DFT results

Task: estimate the PBEsol ΔSCF on r2SCAN+rVV10 geometries result for an O atom (in HO2; bonded to O, and to Ti of the surface) of reacted O2 (turned into HO2 (with H from the slab, on Ti)) on TiN(111), with a full layer of O in the places of the next N, and H on one O in three (coverage 1.08 per nm²) (remark: not checked against measurements; an idealized termination; other products may be lower).
Answer: ΔBE(O 1s) vs. O bonded to 2 H in gas-phase H2O, after adding the work function Φ of the adsorbate-free surface -4.59 eV

Q: What does PBEsol ΔSCF on r2SCAN geometries give for an interstitial hydrogen atom neighboring a germanium-for-silicon substitution in α-quartz silica (charge -1, atom: O with 1 H at 0.98 Å and 1 Si at 1.59 Å, 1.0 Å from the defect) (remark: such values missed their lab check)?
A: The O 1s binding energy shift with respect to the pristine bulk is -1.71 eV.

Q: What does PBEsol ΔSCF on HSE06 geometries give for an O atom (bonded to 2 Si at 1.61 to 1.62 Å with an angle of 147°; 6.0 Å into the amorphous SiO2 from the interface) in a stack of SiO2/4H-SiC(1-100) interface (remark: atoms' shifts narrowly missed their lab check; one small model of the interface)?
A: The O 1s core-electron binding energy shift (ΔCEBE), with the a-SiO2 interior average set to zero is 0.02 eV, the ΔEB(O 1s, initial state) relative to the amorphous SiO2 interior mean is -0.07 eV and the final-state contribution to the O 1s core-level shift relative to the mean line inside the amorphous SiO2 is 0.09 eV.

Q: What does HSE06 ΔSCF give for an O atom (bonded to 2 Si at 1.62 to 1.65 Å with an angle of 140°; 3.3 Å from the defect's centre; 1.0 Å into the amorphous SiO2 from the Si/SiO2 interface at the channel's lower face) at a Si dangling bond (backed by three Si) (charge 0; spin moment 1 μB; 0.7 Å into the Si from the Si/SiO2 interface at the channel's lower face) in a stack of Al-doped HfO2/SiO2 on Si(001) (remark: atoms' shifts narrowly missed their lab check; one small model of the interface; the mean of any spin-split line)?
A: The defect-induced shift in the O 1s binding energy of the same atom is -0.02 eV.

Q: What does PBEsol ΔSCF on r2SCAN geometries give for Al on Hf's site next to Sn on Hf's site in monoclinic HfO2 in P21/c (charge -3, atom: O with 1 Al at 1.84 Å, 1 Hf at 2.05 Å and 1 Sn at 2.21 Å, 1.8 Å from the defect) (remark: such values missed their lab check)?
A: The O 1s binding energy shift with respect to the corresponding site in the pristine bulk is -1.21 eV and the O 1s XPS chemical shift vs. the mean of all oxygen sites in the defect-free crystal is -1.45 eV.

Task: estimate the r2SCAN ΔSCF result for an O atom (neighbours Ga at 1.85 Å (which has 4 O), Ga at 1.88 Å (5 O), Zn at 1.94 Å (4 O)) in amorphous phase of InGaZnO4 (3 K/ps quench) (pristine, quenched model 1) (remark: not checked against measurements; a learned potential made the glass).
Answer: ΔBE(O 1s) relative to the O mean in the defect-free film 0.53 eV

Q: What does PBEsol ΔSCF on r2SCAN+rVV10 geometries give for an O atom (in C4H10AlO; bonded to C and Al) of reacted AlMe2(OiPr) (split into C4H10AlFO (with F from the slab, on F) and CH3 (on Si)) on β-Si3N4(0001) with 6.0 F and 6.0 NH per nm² (adsorbate coverage of 0.67 per nm²) (remark: not checked against measurements; other products may be lower)?
A: The shift in oxygen 1s binding energy from that of oxygen bonded to carbon and aluminum in dimethylaluminium isopropoxide vapour is -0.78 eV.

Task: estimate the LAK ΔSCF on r2SCAN geometries result for an O atom (neighbours Zn at 1.95 Å (which has 4 O), In at 2.11 Å (5 O), In at 2.18 Å (5 O), Zn at 2.21 Å (5 O); 2.82 Å from the defect) at an O vacancy (charge +2; the missing O was bonded to 1 In and 3 Zn; nearest metals Zn at 2.4 Å, Zn at 2.4 Å, Zn at 2.4 Å, In at 2.6 Å and Zn at 3.1 Å) in amorphous mixed oxide of indium, gallium and zinc in the atomic proportions 1:1:4 (remark: not checked against measurements; a learned potential made the glass; includes a lasting rearrangement of the glass; without the cell's charged background, about 0.2 eV higher per unit of positive charge).
Answer: ΔBE(O 1s) relative to the O mean in the defect-free film 0.41 eV

Q: What does RPBE ΔSCF on r2SCAN+rVV10 geometries give for an O atom (bonded to N, and to Al of the surface) of intact adsorbed NO on clean NiAl(110) (adsorbate coverage of 1.08 per nm²) (remark: not checked against measurements)?
A: The ΔBE(O 1s) vs. O bonded to 2 H in gas-phase H2O, after adding the work function Φ of the adsorbate-free surface is -4.63 eV.

Q: What does HSE06 ΔSCF on r2SCAN geometries give for an O atom (neighbours In at 2.06 Å (which has 5 O), In at 2.13 Å (6 O), In at 2.15 Å (5 O); 2.97 Å from the defect) at an O vacancy (charge +2; the missing O was bonded to 1 In and 2 Ga; nearest metals In at 2.1 Å, Ga at 2.6 Å, Ga at 2.7 Å, Zn at 3.2 Å and In at 3.3 Å) in amorphous In-Ga-Zn oxide (In:Ga:Zn = 2:1:1) (remark: not checked against measurements; a learned potential made the glass; without the cell's charged background, about 0.2 eV higher per unit of positive charge)?
A: The ΔBE(O 1s) relative to the O mean in the defect-free film is -1.04 eV.

Q: What does r2SCAN ΔSCF give for an O atom (neighbours Ga at 1.82 Å (which has 4 O), Ga at 1.93 Å (6 O), Ga at 1.98 Å (4 O); 2.76 Å from the defect) at interstitial H (charge -1; as H on metal; nearest metals Ga at 1.7 Å, In at 2.0 Å, Ga at 3.1 Å, Ga at 3.2 Å and Ga at 3.2 Å) in a-InGaO (In:Ga = 1:5) (remark: not checked against measurements; a learned potential made the glass; usually not the lowest form at this charge; includes a lasting rearrangement of the glass; without the cell's charged background, about 0.2 eV higher per unit of positive charge)?
A: The ΔBE(O 1s) relative to the O mean in the defect-free film is -0.78 eV.

Task: estimate the r2SCAN ΔSCF on r2SCAN+rVV10 geometries result for an O atom (in C5H9O2; bonded to C, and to Si of the surface; accepting an H bond from O) of reacted acetylacetone (enol) (turned into C5H9O2 (with H from the slab, on Si)) on Si0.5Ge0.5(100)-(2×1) with the dangling bond of every dimer atom saturated by one H (adsorbate coverage of 0.82 per nm²) (remark: not checked against measurements; one random arrangement of the alloy; other products may be lower).
Answer: ΔEB(O 1s) vs. C-bound O in Hacac(g) -0.89 eV, initial-state part of the O 1s shift (relative to O bonded to C in gaseous Hacac) 0.92 eV and final-state (screening) part of the O 1s shift (relative to O bonded to C in gaseous Hacac) -1.81 eV

Q: What does r2SCAN ΔSCF give for the titanium vacancy in anatase (titanium dioxide) (charge -4, atom: O with 2 Ti at 1.81 to 1.83 Å, 2.0 Å from the defect) (remark: such values missed their lab check)?
A: The O 1s binding energy shift with respect to the pristine bulk is -0.72 eV, the initial-state O 1s binding-energy shift with respect to the pristine crystal is -0.61 eV and the screening contribution to the O 1s binding-energy shift with respect to the pristine crystal is -0.11 eV.

Q: What does LAK ΔSCF on r2SCAN geometries give for an O atom (of a hydroxyl; neighbours Zn at 2.10 Å (which has 4 O), In at 2.25 Å (6 O), In at 2.32 Å (6 O); H at 0.973 Å; 0.97 Å from the defect) at interstitial H (charge +1; as a hydroxyl; nearest metals Zn at 2.3 Å, Zn at 2.5 Å, In at 2.5 Å, In at 2.7 Å and In at 2.9 Å) in amorphous mixed oxide of indium, gallium and zinc in the atomic proportions 5:1:6 (remark: a learned potential made the glass; without the cell's charged background, about 0.2 eV higher per unit of positive charge)?
A: The ΔBE(O 1s) relative to the O mean in the defect-free film is 1.75 eV.

Task: estimate the r2SCAN ΔSCF result for an O atom (neighbours In at 2.17 Å (which has 6 O), In at 2.20 Å (6 O), In at 2.35 Å (6 O), In at 2.36 Å (5 O); 3.47 Å from the defect) at an O vacancy holding one H (charge -1; as H on metal; the missing O was bonded to 4 In; nearest metals In at 1.8 Å, In at 2.0 Å, In at 2.6 Å, In at 2.8 Å and In at 3.4 Å) in amorphous In-Ga-Zn oxide (In:Ga:Zn = 4:1:1) (remark: not checked against measurements; a learned potential made the glass; it may ionize in a larger cell; metals trap two of the electrons, and in HSE06 such forms are almost never as stable as charge +1; without the cell's charged background, about 0.2 eV higher per unit of positive charge).
Answer: ΔBE(O 1s) relative to the O mean in the defect-free film -0.37 eV

Q: What does PBEsol ΔSCF on HSE06 geometries give for an O atom (bonded to 1 Al at 1.80 Å and 2 Hf at 2.01 to 2.27 Å; 4.9 Å from the defect's centre; 1.6 Å into the amorphous HfO2 from the interface) at an O vacancy (charge 0; 1.0 Å into the amorphous Al2O3 from the interface) in a stack of a-HfO2/a-Al2O3 stack (remark: atoms' shifts narrowly missed their lab check; one small model of the interface)?
A: The defect-induced shift in the O 1s binding energy of the same atom is -0.06 eV, the O 1s chemical shift due to initial-state effects, relative to the same atom in the defect-free system is -0.05 eV and the final-state (screening) contribution to the O 1s binding energy shift relative to the same atom in the defect-free structure is -0.01 eV.

Q: What does r2SCAN ΔSCF give for an O atom (neighbours Zn at 1.91 Å (which has 3 O), Zn at 2.00 Å (5 O), Zn at 2.01 Å (3 O), Zn at 2.14 Å (4 O); 2.72 Å from the defect) at an O vacancy holding two H (charge 0; as two H on metals; the missing O was bonded to 1 In, 1 Ga and 2 Zn; nearest metals Ga at 1.8 Å, Zn at 1.8 Å, Zn at 2.5 Å, In at 2.9 Å and Zn at 3.5 Å) in amorphous In-Ga-Zn oxide (In:Ga:Zn = 1:3:6) (remark: not checked against measurements; a learned potential made the glass; includes a lasting rearrangement of the glass)?
A: The ΔBE(O 1s) relative to the O mean in the defect-free film is -0.05 eV.

Task: estimate the PBEsol ΔSCF on r2SCAN geometries result for an O atom (bonded to 2 Al at 1.75 to 1.83 Å and 1 Mo at 2.17 Å; bonded to the added Mo; 3.7 Å into the amorphous Al2O3 from the electrode's outer plane) at Mo on Al's site (1.9 Å into the amorphous Al2O3 from the electrode's outer plane) in a stack of amorphous Al2O3 capacitor with Mo(110) electrodes and 6.2 excess O atoms per nm² (remark: atoms' shifts narrowly missed their lab check; one small model of the interface; the stack has a lower, rebuilt form; includes a wider rearrangement of the stack).
Answer: defect-induced shift in the O 1s binding energy of the same atom -1.04 eV, O 1s chemical shift due to initial-state effects, relative to the same atom in the defect-free system -0.32 eV and final-state (screening) contribution to the O 1s binding energy shift relative to the same atom in the defect-free structure -0.72 eV

Task: estimate the HSE06 ΔSCF on r2SCAN geometries result for an O atom (neighbours Ga at 1.88 Å (which has 4 O), Ga at 2.05 Å (5 O), In at 2.27 Å (6 O), In at 2.44 Å (6 O); 3.56 Å from the defect) at interstitial H (charge -1; as H on metal; nearest metals In at 1.9 Å, In at 2.0 Å, Ga at 2.6 Å, In at 2.9 Å and Ga at 3.4 Å) in a-InGaO (In:Ga = 1:1) (remark: not checked against measurements; a learned potential made the glass; usually not the lowest form at this charge; includes a lasting rearrangement of the glass; without the cell's charged background, about 0.2 eV higher per unit of positive charge).
Answer: ΔBE(O 1s) relative to the O mean in the defect-free film 0.15 eV

Task: estimate the LAK ΔSCF on r2SCAN geometries result for an O atom (neighbours Ga at 1.82 Å (which has 3 O), Ga at 1.84 Å (4 O); 2.78 Å from the defect) at an O vacancy (charge 0; the missing O was bonded to 1 In and 2 Ga; nearest metals Ga at 1.6 Å, Ga at 1.7 Å, In at 2.0 Å, Ga at 3.0 Å and Ga at 3.3 Å) in amorphous mixed oxide of indium, gallium and zinc in the atomic proportions 1:4:1 (remark: not checked against measurements; a learned potential made the glass).
Answer: ΔBE(O 1s) relative to the O mean in the defect-free film -0.44 eV

Task: estimate the r2SCAN ΔSCF on r2SCAN+rVV10 geometries result for an O atom (bonded to Mo, and to Al of the surface; one of 2 alike) of intact adsorbed MoO2Cl2 on bare Al(111) (coverage 0.91 per nm²) (remark: not checked against measurements; partly dissociated, with a bond stretched by over 18%; at best metastable, as a reacted form is lower).
Answer: ΔEB(O 1s) relative to Mo-bonded O in MoO2Cl2 gas with the surface's pre-adsorption work function added -4.88 eV, O 1s XPS shift due to initial-state effects, relative to Mo-bound O in MoO2Cl2 vapor, after adding the work function of the surface without adsorbate -2.04 eV and final-state contribution to the O 1s core-level shift relative to O bonded to Mo in gas-phase MoO2Cl2, with the work function of the adsorbate-free surface added -2.84 eV

Task: estimate the HSE06 ΔSCF result for an O atom (bonded to 2 Si at 1.60 Å with an angle of 149°; 5.2 Å into the amorphous SiO2 from the interface) in a stack of SiO2 on Si(001) under 1.5% biaxial tension (remark: atoms' shifts narrowly missed their lab check; one small model of the interface).
Answer: O 1s core-electron binding energy shift (ΔCEBE), with the a-SiO2 interior average set to zero -0.15 eV

Q: What does RPBE ΔSCF on r2SCAN+rVV10 geometries give for an O atom (bonded to Ru) of intact adsorbed RuO4 on adsorbate-free Ir(111) (adsorbate coverage of 0.98 per nm²) (remark: not checked against measurements; at best metastable, as a reacted form is lower)?
A: The ΔEB(O 1s) relative to Ru-bonded O in RuO4 gas with the surface's pre-adsorption work function added is -4.59 eV.

Q: What does RPBE ΔSCF on r2SCAN+rVV10 geometries give for an O atom (bonded to H and C; donating an H bond to O) of intact adsorbed hexafluoroacetylacetone (enol) on CoSi2(111) (bare, Si-Co-Si termination) (adsorbate coverage of 0.91 per nm²) (remark: not checked against measurements)?
A: The core-level O 1s binding-energy shift (relative to O bonded to H and C in gaseous Hhfac, after adding the adsorbate-free surface's work function) is -3.04 eV.